{"compound": "Ga3AlIn2N6", "space_group": "P31m", "method": "SevenNet-0+D3(BJ) (machine-learned potential)", "longitudinal wave speed c_L in a polycrystal [km/s]": 6.749, "polycrystalline transverse sound velocity [km/s]": 3.572, "Debye temperature (elastic) [K]": 510.5}